Compound, Case, Functional, Remark, Result
α-PbO2-type TiO2 with 4 Ta for Ti and 1 Ti vacancy in 16 formula units, "minimum-energy configuration among those examined, symmetry C2, at zero applied stress", HSE06 on r²SCAN+rVV10 geometries, not checked against measurements; the α-PbO2-type cell's phonons weren't tested, computed VBM–CBM gap 4.34 eV
polar orthorhombic (Pca21) Hf0.5Zr0.5O2 with Ge on 6.25% of the cation sites, "(001) film at -3% biaxial strain, one quasi-random Hf15Zr15Ge2O64 cell, uniform polarization reversal with the polar and spacer layers swapping roles", HSE06 on r²SCAN+rVV10 geometries, -, computed VBM–CBM gap (at the transition state) 5.42 eV